First-principles data

| Formula | Symmetry | Case | Theory | Formation energy E$_{f}$ [eV] |
|---|---|---|---|---|
| Hf5CN4 | R-3m | neutral N interstitial, 30-atom cell, from the pure elements | PBE | 2.7 |